| Crystal | Symmetry | System | Method | Remark | Result |
|---|---|---|---|---|---|
| antipolar o-ZrO2 (Pbca) with 12.5% Fe cation substitution compensated by 3.12% vacancies on the O sublattice | - | fully relaxed Zr28Fe4O62 supercell, one special quasi-random structure | LDA | not checked against measurements | energy relative to the polar Pca21 phase 6.8 meV per formula unit |
| Ta4N5 | I4/m | r2SCAN structure | r2SCAN + spin-orbit coupling + Boltzmann transport with a constant relaxation time | the same calculation in r2SCAN missed its lab check on Hall coefficients for a constant mean free path; so anisotropic that a polycrystal's value can lie far from the mean | ordinary weak-field Hall coefficient at 295 K (negative if electron-like) (field along a) -1.38 ×10⁻¹⁰ m³/C; ordinary weak-field Hall coefficient at 295 K (negative if electron-like) (field along c) -7.60 ×10⁻¹⁰ m³/C; ordinary weak-field Hall coefficient at 295 K (negative if electron-like) (averaged over directions) -3.46 ×10⁻¹⁰ m³/C |